DFT (r2SCAN) gives amorphous SiOₓ (x = 1.5) containing one interstitial Zn atom (in the 0 charge state, mean over the most stable site of each cell) (remark: this method missed its lab check; the glass is a bond-switching model) a distance from Zn to its nearest atom of 2.96 Å.